With r²SCAN, we obtain for ScTiFe3Al (P63mc) an E_form of -0.26 eV per atom.
With HSE06, we obtain for LiZnBO3 (Cm, no. 8) an E_form of -2.17 eV per atom.